Simulation summary

We ran DFT (r2SCAN) on Ti4Pd2Pt3 (C2/m) and found that its heat of formation is -0.83 eV atom⁻¹.
We ran r²SCAN+U on Na$_{2}$FeGeCl$_{6}$ (P1, No. 1) and found that its heat of formation is -1.42 eV atom⁻¹.
We ran DFT (r2SCAN) on Zr6IrP2 (P-62m) and found that its heat of formation is -0.98 eV atom⁻¹.
When Cs$_{4}$Au$_{3}$Tl (Pmm2, No. 25) is calculated with DFT (r2SCAN), the heat of formation is -0.28 eV atom⁻¹.